DFT results

Crystal & Space group & System & expt. & Theory & Work function φ [eV] \\
\hline
Sr6Rh5O15 & R32 & (21-31) surface, ending in Sr over SrO, half a plane of O, O, Rh, O (out of SrO), O, RhO (out of RhO2) and SrO & - & DFT-r2SCAN & 2.88 \\
Fe3NiN & Pm-3m & (100) surface, ending in FeNi over Fe2N & - & DFT-r2SCAN & 4.57 \\
PaN & Fm-3m & (110) surface, ending in PaN over PaN & - & DFT-r2SCAN & 2.64 \\
antiperovskite Sr3PbO & Pm-3m & (100) surface, ending in SrPb over Sr2O & - & r2SCAN+rVV10 & 3.31 \\
CuHgInTe3(100) surface & #8 & outermost layer HgTe, subsurface In & - & r2SCAN+rVV10 & 3.50 \\
Ir2ZnB2(001) surface & #139 & outermost layer Ir, subsurface 2 B & - & DFT-r2SCAN & 4.46 \\
Rh3Si4 & Pnma & (001) surface, ending in Si over Rh & - & DFT-r2SCAN & 4.64 \\
Ba12V4O19(001) surface & #12 & outermost layer 2 O, subsurface 2 O and Ba2V2O2 & - & DFT-r2SCAN & 2.68 \\
DyCu2Ge2(001) surface & #139 & outermost layer Dy, subsurface Ge & - & DFT-r2SCAN & 2.43 \\
MgIrPdSn(100) surface & #216 & outermost layer half a layer of MgSn, subsurface IrPd & - & DFT-r2SCAN & 3.81 \\
PrPdPb(10-10) surface & #189 & outermost layer Pr, subsurface Pd & - & DFT-r2SCAN & 3.06 \\
HfCuGe(100) surface & #62 & outermost layer Cu, subsurface Ge & - & DFT-r2SCAN & 4.72 \\
Sr5InGe2(001) surface & #140 & outermost layer In, subsurface 2 Sr & - & DFT-r2SCAN & 3.92 \\
Y3GaC(100) surface & #221 & outermost layer YGa, subsurface Y2C & - & DFT-r2SCAN & 2.85 \\
YbIrIn5(001) surface & #123 & outermost layer YbIn, subsurface 2 In & - & DFT-r2SCAN & 3.62 \\
Pd3Tl2S2(0001) surface & #166 & outermost layer Tl, subsurface S & - & DFT-r2SCAN & 4.10 \\
ZrNi2Al5 & I4/mmm & (114) surface, ending in 2 Al over Ni & - & DFT-r2SCAN & 4.49 \\
Sc6N5(131) surface & #12 & outermost layer Sc6N5, subsurface Sc6N5 & - & DFT-r2SCAN & 2.50 \\
Mn2FeSi(100) surface & #216 & outermost layer MnFe, subsurface MnSi & - & DFT-r2SCAN & 4.16 \\
La3Ni3Si7(001) surface & #38 & outermost layer half a layer of La, subsurface Si and 2 Si & - & DFT-r2SCAN & 2.72 \\
Ti3Ru4Zn(10-11) surface & #166 & outermost layer half a layer of Zn, subsurface Ru & - & DFT-r2SCAN & 4.17 \\
Y3Au2(110) surface & #127 & outermost layer 2 Y, subsurface Y & - & DFT-r2SCAN & 2.91 \\
PdGe2 & Fm-3m & (111) surface, ending in Ge over Pd & - & DFT-r2SCAN & 4.48 \\
clathrate-I silicon(211) surface & - & outermost layer half a layer of Si, subsurface Si, Si, 3 Si and 2 Si & Si (Fd-3m): work function 4.8 eV & DFT-r2SCAN & 4.82 \\